Simulation summary

At the r2SCAN+rVV10 level, the band of the C-C stretch of CH2 bonded to C and Si (mixed with the C-C stretch of CH3 bonded to C; skeletal bend at Si bonded to C and three O; the higher in wavenumber of 2 such; one mode per cell) at the reacting site after the step O-H* + Si(nPr)(OMe)3 → O-Si(nPr)(OMe)2* + MeOH on (101) surface of α-cristobalite SiO2 with 4.9 Q³ silanols/nm² (1.6 nm² cell) (remark: such values missed their lab check in r2SCAN+rVV10; the product may have lower forms) shows a wave number (harmonic) of 1075 cm^-1. According to DFT (PBEsol), the band of the Si-H stretch of SiH bonded to three C (the higher in wavenumber of 2 such; 2 modes per cell) at the reacting site after the step SiH4(g) → SiH3* + H* (at two bonded surface atoms (bare Si and bare C)) on otherwise H-passivated (11-20) surface of 4H-SiC (1.1 nm² cell) (remark: the product may have lower forms) has an intensity-weighted centroid of the harmonic frequencies of 2133 cm^-1. At the RPBE at r2SCAN's lattice level, hydrogen at an interstitial site next to a carbon substitutional on oxygen (H_i–C_O) in monoclinic HfO2 (charge +1, at a 3-fold site of O, C1 symmetry, local vibrational mode: the 2nd highest of 3, a bend or wag of H across its bond to C) shows a wave number within the harmonic approximation of 1329 cm^-1. According to rev-vdW-DF2, the band of the rock of NH2 bonded to Si (one mode per cell) at the reacting site after the step N-MoCl4* + NH3 → N-MoCl3(NH2)* + HCl (earlier: MoCl5 binds at N-H and loses Cl as HCl; one surface proton had also moved) on β-Si3N4(0001) (NH2: 6.0 nm⁻², NH: 6.0 nm⁻²) (1.5 nm² cell) (remark: such values missed their lab check in r2SCAN+rVV10; the product may have lower forms; less sure, as it couples to atoms that were held) has a wave number (harmonic) of 845 cm^-1. At the r2SCAN+rVV10 level, the band of the Ge-Cl stretch of Cl bonded to Ge (one mode per cell) at the reacting site before the step H* + Cl* → HCl(g) (at the two atoms of one dimer (Si-H and Ge-Cl)) on Si(001)-2×1 without spectator adsorbates (2.4 nm² cell) shows a wave number (harmonic) of 382 cm^-1 and a harmonic vibrational frequency upon H-to-D isotopic substitution of 381 cm^-1.